Simulation summary

1. CoNi4Cu2 [C2/m]: HSE12s DOS within ~0.2 eV of E_F 0.247 states/eV per atom, degree of spin polarisation around E_F -12.58 %, largest atomic spin magnetic moment 2.047 μ_B
2. Cd4Sb2Te [I4/mmm]: BEEF-vdW DOS within ~0.2 eV of E_F 0.740 states/eV per atom
3. BaSrMgGa2As4 [Cm]: PBEsol (remark: doubtful) DOS within ~0.2 eV of E_F 0.199 states/eV per atom
4. AsAlNSb [P3m1], at the lattice parameters of InAlNSb: r²SCAN DOS within ~0.2 eV of E_F 0.306 states/eV per atom
5. Ru3Pt [Imm2]: vdW-DF3-opt1 DOS within ~0.2 eV of E_F 1.088 states/eV per atom, ⟨v_F⟩ 3.883 10⁵ m/s
6. ScZn2Ga [Cmcm]: PBEsol DOS within ~0.2 eV of E_F 0.334 states/eV per atom
7. IrTi7 [I4/mmm]: EV93 DOS within ~0.2 eV of E_F 1.663 states/eV per atom
8. rock-salt indium(III) phosphide, uniaxial strain ∥ [110]: +2.4%: GAM DOS within ~0.2 eV of E_F 0.590 states/eV per atom, ⟨v_F⟩ 5.898 10⁵ m/s, longitudinal stress in uniaxial tension (+) or compression (−) 2.057 GPa